{"compound": "initially clean asymmetric-dimer Si(100)-p(2×2) with HCl added to a coverage of 0.8 × 10¹⁴ cm⁻²", "system": "recoil ejection of SiCl from the surface, kick along the outward normal to the group SiCl as a whole, which has 3 Si-Si bonds to the surface and whose Si lies 1.94 Å below the highest atom, 1.18 nm² cell at 0 K, one trajectory after a recoil of 9.184 eV", "method": "r2SCAN molecular dynamics", "normal translational energy of SiCl at t = 126.62 fs [eV]": 0.57, "normal translational energy of SiCl at t = 170.62 fs [eV]": 0.29, "normal translational energy of SiCl at t = 234.42 fs [eV]": 0.14}